{"compound": "CoTeI", "space_group": "Pmmn", "system": "neutral I-on-Te antisite, 24-atom cell, from the pure elements", "method": "r²SCAN", "remark": "doubtful: it includes the strain energy of another functional's geometry", "ΔE_f [eV]": 0.1}
{"compound": "AsIn₂P", "space_group": "Pca2₁", "system": "point defect V_{In}[0] (next to 3 As and 1 P), 32-atom cell, from the pure elements", "method": "r2SCAN+SOC", "remark": "doubtful: it includes the strain energy of another functional's geometry", "ΔE_f [eV]": 3.0}